Computed values

When Al$_{2}$Co$_{3}$Cu (P4/mmm) is calculated with PET-OMat-S (machine-learned potential), the B$_{0}$ is 172 GPa. We ran MACE-MPA-0 (machine-learned potential) on CoPd2Ni5 (R3m) and found that its B$_{0}$ is 200 GPa. We ran Stillinger-Weber (force field) on Cd4HgS3Se2 (R3m) and found that its B$_{0}$ is 59 GPa. When Al$_{5}$Co$_{6}$Ta (Cmmm) is calculated with PBEsol, the B$_{0}$ is 198 GPa. We ran HSE06 on Ag$_{3}$Pt$_{2}$Sc$_{3}$ (P$\bar{6}$2m) and found that its B$_{0}$ is 100 GPa. We ran MACE-MPA-0+D3(BJ) (machine-learned potential) on Sr$_{2}$ZnPBi (Cmc2$_{1}$) and found that its B$_{0}$ is 42 GPa. We ran MACE-MPA-0 (machine-learned potential) on TaNbNi (Fddd) and found that its B$_{0}$ is 208 GPa. We ran PET-OMAD-S (machine-learned potential) on RhTa (P4/mmm) and found that its B$_{0}$ is 235 GPa. We ran MACE-MPA-0 (machine-learned potential) on Sc2Ta3C4 (C2/m) and found that its B$_{0}$ is 202 GPa. When W$_{3}$VNb$_{4}$ (Cmmm) is calculated with PBEsol, the B$_{0}$ is 231 GPa. When A7 Sb is calculated with HSE06, the B$_{0}$ is 39 GPa. As measured, it has a bulk modulus of 38.3 GPa (298 K). We ran revPBE0 on MgCs$_{2}$Br$_{3}$Cl (Immm) and found that its B$_{0}$ is 12 GPa. When Ti$_{5}$S$_{4}$ (I4/m) is calculated with PET-OMAD-S (machine-learned potential), the B$_{0}$ is 100 GPa. When Zr2WMo3 (R-3m) is calculated with PET-OMat-S (machine-learned potential), the B$_{0}$ is 187 GPa. When VNb$_{2}$TaN$_{4}$ (P$\bar{6}$m2) is calculated with MACE-MPA-0 (machine-learned potential), the B$_{0}$ is 340 GPa. When Pb$_{2}$MgS$_{3}$ (Immm) is calculated with PBEsol, the B$_{0}$ is 63 GPa.